First-principles data

| compound | space group | case | method | remark | result |
|---|---|---|---|---|---|
| Sn$_2$SrBaF$_{12}$ | R$\bar{3}$m, #166 | - | PBEsol | - | arithmetic mean of the Voigt and Reuss shear moduli 19.14 GPa; Young's modulus (Voigt–Reuss–Hill average) 51.69 GPa; C$_{11}$ 82.20 GPa; C$_{12}$ 52.02 GPa; C$_{13}$ 33.11 GPa; C$_{33}$ 116.9 GPa |
| Hf3Zr4TaN8 | R-3m | Na substituting for Zr (site 1 of 2), 1 in 8 | r²SCAN+rVV10 | - | substitution energy E$_{sub}$ 1.20 eV |
| Al$_{12}$Mo | Im$\bar{3}$, #204 | Mo-site vanadium, 1 in 4 | HSE06 | doubtful | DOS near E$_F$ (about ±0.4 eV) 0.293 states/eV per atom |
| SnInY | P3m1, #156 | - | PBEsol | - | DOS near E$_F$ (about ±0.2 eV) 0.142 states/eV per atom |
| trirutile VTa$_2$O$_6$ | - | O-site Cl ($\mathrm{Cl_{O}}$) (site 2 of 2), 1 in 24 | PBEsol | not the ground state | substitution energy E$_{sub}$ 3.96 eV |
| Ti3V3C5N | P4/mmm | - | PBEsol+DMFT | - | maximum dynamically screened moment of a d shell in the paramagnetic state 0.424 Bohr magnetons; largest instantaneous d-shell magnetic moment 1.785 Bohr magnetons |
| V$_3$NbTa$_4$C$_8$ | Pmm2, #25 | C-site P ($\mathrm{P_{C}}$) (site 4 of 6), 1 in 16 | rMS-RPBEl | doubtful: it includes the strain energy of another functional's geometry | substitution energy E$_{sub}$ 1.93 eV |
| Mo$_3$V$_4$Ti | P4/mmm, #123 | neutral antisite Ti on the vanadium sublattice ($\mathrm{Ti_{V}}$), 32-atom cell, from the pure elements | r²SCAN+SOC | doubtful: it includes the strain energy of another functional's geometry | ΔE$_f$ 0.19 eV |
| Au$_2$GeSb | R$\bar{3}$m, #166 | (11$\bar{2}$0) surface plane, 5.9 Å film | SevenNet-0 (machine-learned potential) | - | surface energy per unit area 0.33 J/m² |
| TaN | P-62m | Ga substituting for Ta (6-fold site), 1 in 18 | r2SCAN | - | DOS near E$_F$ (about ±0.4 eV) 0.131 states/eV per atom |
| PbCd3S4 | Pm | - | r2SCAN | - | length of lattice vector a 7.130 angstrom; unit-cell edge length b 4.179 angstrom; c-axis lattice parameter 7.340 angstrom |
| NiAlCu3 | Cm | - | PBEsol | - | mean atomic volume 11.8 Å^3/atom |
| BiInAg | F$\bar{4}$3m, #216 | (110) surface plane, 12.0 Å film | PBEsol+D3(BJ) | - | work function φ 4.28 eV |
| Cd2OS | P3m1 | - | HSE06 | - | calculated largest E$_g$ near the Fermi energy 0.494 eV; calculated occupied-unoccupied gap 0.494 eV |
| AlZn$_2$Ca$_5$ | Fmmm, #69 | neutral antisite Al on the Zn sublattice ($\mathrm{Al_{Zn}}$), 32-atom cell, from the pure elements | PBEsol | - | ΔE$_f$ 0.13 eV |
| Sr4Hf3TiO12 | P-1 | F substituting for O (site 5 of 6), 1 in 24 | PBEsol | doubtful: the moment doesn't fit the electron count, so bands are partly filled on this k-mesh | total spin magnetic moment of the cell 0.704 Bohr magnetons; max. atomic spin moment m$_s$ 0.211 Bohr magnetons |